Calculated properties

With LAK on r²SCAN geometries, we obtain for an H atom (neighbours Ga at 1.60 Å (which has 3 O); nearest O at 2.69 and 2.76 Å) at an O vacancy holding one H (charge 0; as H on metal; the missing O was bonded to 2 Ga and 1 Zn; nearest metals Ga at 1.8 Å, Ga at 2.0 Å, Zn at 2.4 Å, Ga at 3.6 Å and Ga at 3.6 Å) in a-Ga-Zn-O (cation ratio Ga:Zn = 2:1) (remark: not checked against measurements; a learned potential made the glass; it may ionize in a larger cell; this form is never the stable one in HSE06) an isotropic ¹H hyperfine coupling of 9.1 MHz, a principal ¹H hyperfine value (smallest in size) of -1.9 MHz, a principal ¹H hyperfine value (middle in size) of -2.4 MHz and a principal ¹H hyperfine value (largest in size) of 31.5 MHz. With r²SCAN+rVV10, we obtain for a free-standing (001) film of 6 cation layers cut from monoclinic (P21/c) Hf0.5Zr0.5O2 (Hf and Zr in alternate planes, 2×1 cell, bare, doped with 1 N for O and 1 F for O per 53 Å² cell, dopants in the outermost cation layer at the face with the lower vacuum level before doping) (remark: not checked against measurements; the k-mesh can miss a band edge) an ionisation energy (face with the higher vacuum level before doping) of 7.94 eV, an ionisation energy (face with the lower vacuum level before doping) of 7.34 eV, an electron affinity (face with the higher vacuum level before doping) of 3.73 eV, an electron affinity (face with the lower vacuum level before doping) of 3.12 eV and a calculated band gap (counting any surface states) of 4.2 eV. Calculations on a Si atom (bonded to 3 C at 1.86 to 1.97 Å; 1.8 Å from the defect's centre; 7.1 Å into the 4H-SiC from the interface) at a C vacancy (charge 0; 6.9 Å into the 4H-SiC from the interface) in a stack of SiO2 on 4H-SiC(11-20) with PBEsol ΔSCF on HSE06 geometries (remark: atoms' shifts narrowly missed their lab check; one small model of the interface; the frozen core made Si's shifts 12% too large in test molecules) yield a core-level Si 2p binding-energy shift (relative to the mean line inside the 4H-SiC without the defect) of -0.40 eV, an initial-state part of the Si 2p shift (relative to the mean line inside the 4H-SiC without the defect) of 0.11 eV and a final-state (screening) part of the Si 2p shift (relative to the mean line inside the 4H-SiC without the defect) of -0.51 eV. Calculations on an O atom (bonded to 3 Ga; 1.56 Å from the defect) at interstitial H (charge +1; as a hydroxyl; nearest metals Ga at 2.4 Å, Zn at 2.5 Å, Zn at 2.5 Å, Ga at 2.6 Å and Ga at 2.8 Å) in amorphous Ga-Zn oxide (Ga:Zn = 5:1) with r2SCAN (remark: such values missed their lab check; a learned potential made the glass; the sign means little, as η is near 1) yield a quadrupole coupling C_Q of ¹⁷O of -3.79 MHz and a field-gradient asymmetry η of 0.90. With r2SCAN, we obtain for diffusion of C along the (10-11)[1-210] symmetric tilt GB in hcp Ru (remark: this method missed its lab check) a migration barrier of the interstitial C (along [1-210]) of 1.01 eV and a migration barrier of the interstitial C (along [10-1-2]) of 1.87 eV. Calculations on an O atom (bonded to 3 In and 1 Ga; 3.33 Å from the defect) at an O vacancy with one H 3.2 Å away (charge -1; as H on metal; the missing O was bonded to 3 In and 1 Ga; the metals nearest to the vacant site are Ga at 1.7 Å, In at 1.8 Å, In at 2.5 Å, Ga at 3.6 Å and Ga at 3.7 Å) in a-In-Ga-O (cation ratio In:Ga = 1:1) with r2SCAN (remark: not checked against measurements; a learned potential made the glass; metals trap two of the electrons, and in HSE06 such forms are almost never as stable as charge +1; without the cell's charged background, about 0.2 eV higher per unit of positive charge; with the core hole its sign may differ) yield an initial-state O 1s binding-energy shift (relative to its element's mean in the defect-free film) of 0.59 eV and an initial-state O 1s binding-energy shift (relative to the same atom without the defect) of 0.11 eV. With DD-PBE0 on HSE06 geometries, we obtain for Ru substituting for Ga in wurtzite gallium mononitride (P6<sub>3</sub>mc) (charge 0, spin 1/2, about Cs symmetry, nucleus: Ru with 4 N at 2.00 to 2.04 Å, part of the defect and with the most spin) (remark: not checked against measurements) a quadrupole coupling eQVzz/h of ¹⁰¹Ru of -165 MHz. With RPBE//rev-vdW-DF2, we obtain for the ZrI<sub>2</sub>* → ZrI* + I* step on Al-terminated D0₂₃-ZrAl<sub>3</sub>(110) an activation barrier from the adsorbed reactant of 0.48 eV. With r2SCAN, we obtain for substitutional Ti on an W site at the coincidence interface between tetragonal WSi<sub>2</sub>(110) and Si-terminated cubic 3C-SiC(111) (A = 0.71 nm² per solute, coincidence lattice of 4:9 surface meshes, azimuthal rotation 0.2°, SiC strained by -1.7% and -2.5%) (remark: this method missed its lab check; an idealized interface, with no sites tried inside the SiC) a Rice-Wang change in the work of separation per solute atom (negative if embrittling) (solute on the WSi2 fracture surface) of -0.26 eV and a change in the work of separation per area (solute on the WSi2 fracture surface) of -0.06 J/m². Calculations on the 3rd TS of Ga-As scission in GaAs wet etching (etchant HF, water solvent, cluster model Ga(OH)<sub>2</sub>(H<sub>2</sub>O)-AsH<sub>2</sub>) (6 further explicit waters, etchant at 1 mol/L, a path on which the metal first binds the new group; at this point: Ga-As breaks) with ωB97M-V/SMD//B3LYP-D4 yield a Ga-As Wiberg bond order (bond to the leaving group) of 0.29, an intrinsic atomic orbital charge on the central Ga of 1.30 e and an intrinsic atomic orbital charge on the leaving As of 0.23 e. Calculations on an unsupported (110) slab of rutile SnO<sub>2</sub> (space group P42/mnm) containing 6 cation layers (2×1 cell, bare faces, 2 aluminum in place of tin and 1 oxygen vacancy per 43 Å² cell, dopants in the first cation layer from the surface) with r²SCAN+rVV10 (remark: this method missed its lab check) yield a segregation energy from the film's middle (negative if favorable) of -0.313 eV per Al. Calculations on the dissociation of adsorbed Hf(NH<sub>2</sub>)I<sub>3</sub> into adsorbed Hf(NH)I<sub>3</sub> and H on the Hf/N-terminated HfN(100) surface with RPBE//rev-vdW-DF2 (remark: this method puts whole depositions too far uphill) yield a reaction energy (each species adsorbed separately) of -0.41 eV. With HSE06 + one-dimensional multiphonon theory, we obtain for a Cu vacancy in Cu<sub>2</sub>O (red copper oxide) (Pn-3m) (total magnetic moment 1 μB for q = 0 and 0 μB for q = -1, metastable configuration at q = 0) (remark: from an extrapolated curve; other routes probably dominate; such values missed their lab check badly, and real capture can be far faster) a direct multiphonon capture cross-section at 300 K (hole capture at charge -1) of 2e-15 cm², a direct multiphonon capture cross-section at 150 K (hole capture at charge -1) of 1.6e-15 cm², a direct multiphonon capture cross-section at 450 K (hole capture at charge -1) of 2.9e-15 cm², a direct multiphonon capture coefficient at 300 K (hole capture at charge -1) of 1.7e-08 cm³/s and an activation energy of the capture cross-section near 300 K (hole capture at charge -1) of 0.02 eV. Calculations on a C atom (in a molecule with no bond to the surface; bonded to 3 H and O) of intact adsorbed Hf(MeCp)2Me(OMe) on hydroxylated α-Al2O3(0001), with 15.3 bridging OH per nm² (coverage 0.73 per nm²) with HSE06 ΔSCF on r²SCAN+rVV10 geometries (remark: not checked against measurements) yield a core-level C 1s binding-energy shift (relative to C bonded to 3 H and O in gaseous Hf(MeCp)2Me(OMe)) of -1.13 eV. Calculations on an O atom (of a hydroxyl; neighbours Zn at 1.97 Å (which has 4 O), Ga at 2.21 Å (5 O), In at 2.25 Å (6 O); H at 0.968 Å; 0.97 Å from the defect) at interstitial H (charge +1; as a hydroxyl; nearest metals Zn at 2.5 Å, Ga at 2.7 Å, In at 2.8 Å, Zn at 2.9 Å and Zn at 3.0 Å) in low-density a-InGaZnO<sub>4</sub> model with ρ = 5.53 g·cm⁻³ (convolved with a 1 eV broadening function, energies calibrated on the observed peak of ZnO) with r²SCAN with half a core hole (remark: not checked against measurements; a learned potential made the glass) yield a peak cross-section of the O K-edge absorption (1st of 3 peaks) of 1.28 Mb, a peak cross-section of the O K-edge absorption (2nd of 3 peaks) of 0.90 Mb and a peak cross-section of the O K-edge absorption (3rd of 3 peaks) of 0.82 Mb. Calculations on the reaction NbCl5* → NbCl4* + Cl* on Si-terminated NbSi2(10-12) precovered with 6.5 CH3 per nm² (1.53 nm² cell) with harmonic transition-state theory on optB88-vdW//rev-vdW-DF2 (remark: the same calculation in rev-vdW-DF2 missed its lab check on clean surfaces' barriers; the surface itself rearranges; the layer rearranges into a higher form than its reference, and a lower one may exist; may include a further rebuilding of the surface; getting through the layer probably has a higher barrier; may be too fast, as any rise to the separated fragments isn't counted) yield a log10 of the reaction probability per collision from the gas (300 °C, if the layer doesn't block it) of -7.8. With HSE06 on r²SCAN geometries, we obtain for an O atom (bonded to 1 In and 3 Ga; to 3 Ga without the defect; 3.13 Å from the defect) at an O vacancy with one H 4.3 Å away (charge +1; as H on metal; the missing O was bonded to 1 In and 2 Ga; the metals nearest to the vacant site are Ga at 1.9 Å, In at 2.0 Å, Ga at 2.3 Å, In at 2.9 Å and Ga at 3.5 Å) in a-In-Ga-O (cation ratio In:Ga = 1:2) (remark: such values missed their lab check; a learned potential made the glass) a quadrupole coupling C_Q of ¹⁷O of -1.86 MHz. With optB88-vdW//rev-vdW-DF2, we obtain for adsorbed H<sub>2</sub>O<sub>2</sub> on Co(0001) (remark: the same calculation in rev-vdW-DF2 missed its lab check on binding energies; some starts fell apart, so it may be short-lived) a harmonic free energy of adsorption at 10 Pa (200 °C) of 0.49 eV, a harmonic free energy of adsorption at 10 Pa (300 °C) of 0.71 eV and a harmonic free energy of adsorption at 10 Pa (400 °C) of 0.93 eV. Calculations on the transition state for F diffusion into Co/Si-terminated CoSi<sub>2</sub>(110) (1.2 F/nm², most stable surface site ↔ most stable subsurface site within the top 2.15 Å) with rev-vdW-DF2 yield a height of F above the clean surface's top atoms of -1.29 Å, a distance from F to the nearest Si of 1.77 Å, a distance from F to the nearest Co of 1.91 Å and a Bader charge of F of -0.92 e. With r²SCAN ΔSCF on HSE06 geometries, we obtain for an O atom (bonded to 1 H at 0.97 Å and 2 Hf at 2.18 to 2.25 Å; bonded to the added H; 1.1 Å into the amorphous HfO2 from the interface) at an O vacancy with added 2 H (charge +4; 0.3 Å into the amorphous In3GaZn2O8 from the interface) in a stack of a-HfO<sub>2</sub>-coated a-In<sub>3</sub>GaZn<sub>2</sub>O<sub>8</sub> (remark: atoms' shifts narrowly missed their lab check; one small model of the interface; includes a wider rearrangement of the stack; the passivant doesn't stay bonded at the defect) a core-level O 1s binding-energy shift (relative to the same atom without the defect) of 2.70 eV. Calculations on a C atom (bonded to 2 H, C and Zn; one of 2 alike) of intact adsorbed ZnEt2 on hydroxylated (111) surface of MgO with a bridging OH coverage of 13.1 nm⁻² (1.09 nm⁻² coverage) with r²SCAN+rVV10 yield a bond length C-H of 1.10 Å, a bond length C-C of 1.54 Å, a bond length C-Zn of 2.00 Å and a height above the adsorbate-free surface's top heavy atom of 2.9 Å. With LAK on r²SCAN geometries, we obtain for a Ga atom (bonded to 4 O; 3.42 Å from the defect) at an O vacancy holding one H (charge +1; as H on metal; the missing O was bonded to 1 Ga and 3 Zn; nearest metals Zn at 1.7 Å, Zn at 2.0 Å, Ga at 2.1 Å, Zn at 2.9 Å and Ga at 3.4 Å) in a-Ga-Zn-O (cation ratio Ga:Zn = 1:1) (remark: such values missed their lab check; a learned potential made the glass) a quadrupole coupling C_Q of ⁷¹Ga of 13.3 MHz. Calculations on TaCl<sub>5</sub> on freestanding 1L-WSe<sub>2</sub> (adsorbed without dissociation, 0.66/nm²) with r²SCAN+rVV10 (remark: not checked against measurements) yield an adsorption energy (negative if bound) of -0.47 eV. With r²SCAN with HSE06 band edges, we obtain for Si in an interstitial position in ordered In<sub>0.25</sub>Al<sub>0.75</sub>P (P-43m) (atomically ordered alloy) (remark: a lower state may be missing; the guest may have taken a host atom's site; the host's gap may be too narrow) a transition level above valence band (+2/0) of 1.26 eV and a transition level below conduction band (+2/0) of 1.14 eV. Calculations on Mg substituting for Hf next to N substituting for O in ferroelectric orthorhombic hafnium(IV) oxide (charge +2, spin 1/2, on the O site with 3 Hf at a mean 2.10 Å, about C1 symmetry, nucleus: N with 2 O at 1.34 to 1.36 Å, 1 Mg at 2.29 Å and 1 Hf at 2.31 Å, part of the defect and with the most spin) with PBEsol on HSE06 geometries (remark: the electron may be partly the host's own) yield an isotropic ¹⁴N hyperfine coupling a of 19.2 MHz, an axial ¹⁴N hyperfine coupling b (A∥ = a + 2b) of 31.8 MHz, a quadrupole coupling eQVzz/h of ¹⁴N of 4.59 MHz and a net spin on the atom (in its Voronoi cell) of 0.530 electrons. Calculations on the band of the Si-C stretch of CH3 bonded to Si (mixed with the wag of SiH2 bonded to C and Si; one mode per cell) at the reacting site before the step SiH2CH3* → SiH* + CH4(g) (at two bonded surface atoms (Si-SiH2CH3 and Si-H)) on otherwise H-covered Si(110) (1.3 nm² cell) with r²SCAN+rVV10 yield a share of the named motion in the band of 75 %. Calculations on substitutional W on the Al site at the Σ5(210)[001] symmetric tilt grain boundary of CsCl-type NiAl (solute coverage 1.36 atoms/nm²) with r²SCAN + Landauer transport (remark: this method missed its lab check on pure metals' clean boundaries; may not be converged) yield a specific resistance added to the clean boundary's of 0.219 fΩ m², a specific resistance of 1.04 fΩ m², a mean electron reflection probability of 51.3 % and a Landauer conductance per area of 0.4953 ×10¹⁵ S/m². With r2SCAN, we obtain for the polar Pca2₁ phase of HfO<sub>2</sub> with 3.12 cat.% Sc and H on 1.56% of anion sites (cell relaxed to zero stress, single Hf<sub>31</sub>ScO<sub>63</sub>H SQS, lowest-energy polarization inversion path found with no imposed uniformity, 32 f.u.) (remark: not checked against measurements) a switching barrier of 63.8 meV per formula unit. With HSE06 on r²SCAN geometries, we obtain for a Zn atom (bonded to 5 O; 3.96 Å from the defect) at an O vacancy (charge 0; the missing O was bonded to 4 Zn; nearest metals Zn at 1.7 Å, Zn at 1.7 Å, Zn at 1.8 Å, Zn at 2.4 Å and Zn at 3.2 Å) in a-In-Zn-O (cation ratio In:Zn = 1:5) (remark: such values missed their lab check; a learned potential made the glass; the sign means little, as η is near 1) a quadrupole coupling C_Q of ⁶⁷Zn of 21.8 MHz. With optB88-vdW//rev-vdW-DF2, we obtain for the dissociation of adsorbed N<sub>2</sub>O into adsorbed NO and N on Ir(111) at an EtCp precoverage of 1.9 nm⁻² (1.61 nm² surface supercell) (remark: the same calculation in rev-vdW-DF2 missed its lab check on clean surfaces' barriers; the layer rearranges into a lower form than its reference) a reverse activation barrier from the separately adsorbed products of 1.58 eV. With r²SCAN+rVV10//rev-vdW-DF2, we obtain for the reaction WCl5(g) + 5/2 HCHO(g) → W(s) + 5/2 CO(g) + 5 HCl(g) (remark: this method missed its lab check, putting depositions too far uphill) an electronic reaction energy of 1.91 eV, a reaction free energy with each gas at 1 bar (200 °C) of -1.01 eV, a reaction free energy with each gas at 1 bar (300 °C) of -1.53 eV and a reaction free energy with each gas at 1 bar (400 °C) of -2.05 eV. With transition-state theory on RPBE//r²SCAN+rVV10, we obtain for the reaction TiCl4 → TiCl3* + Cl* (dissociative adsorption) on bare Ag(111) (1.15 nm² cell) (remark: r2SCAN+rVV10 missed its lab check on barriers; a structure isn't fully relaxed) a log10 of the rate of crossing the barrier in s⁻¹ (from the gas at 1 Torr, per free site, 100 °C) of -17.0, a log10 of the rate of crossing the barrier in s⁻¹ (from the gas at 1 Torr, per free site, 200 °C) of -13.0, a log10 of the rate of crossing the barrier in s⁻¹ (from the gas at 1 Torr, per free site, 300 °C) of -10.4 and a log10 of the rate of crossing the barrier in s⁻¹ (from the gas at 1 Torr, per free site, 400 °C) of -8.6.